Within r2SCAN+rVV10, the reaction Si-CH3 + HBr → Si-Br + CH4 of one molecule with one Si-CH3 bond in OSG (SiCOH) with one methyl group per three Si atoms (modeled as Si30C10O55H30) (in the product state for a single 1.83 Å bond selected for its low transition-state energy, attacked Si coordinated by 3 O and 1 C, leaving C by 3 H and 1 Si at 110°, 110° and 112° to that bond) (remark: the glass is a bond-switching model) is found to have a distance from the molecule-derived Br to the attacked Si site of 2.20 Å.